Calculated properties

BEEF-vdW gives the trigonal Ag8Cu(0001) surface in #162 (6.9 Å thick layer) (remark: doubtful) an E_vac − EF of 4.64 eV.